EtSH adsorbed on W(110), with half a layer of O in threefold hollows (2×1), coverage 0.88 per nm², intact; r²SCAN+rVV10 (remark: at best metastable, as a reacted form is lower in r2SCAN+rVV10); shortest bond from adsorbate S to surface W: 2.43 Å; largest change in d(S–C) from the free to the adsorbed molecule: 0.015 Å; largest change in d(S–H) from the free to the adsorbed molecule: 0.012 Å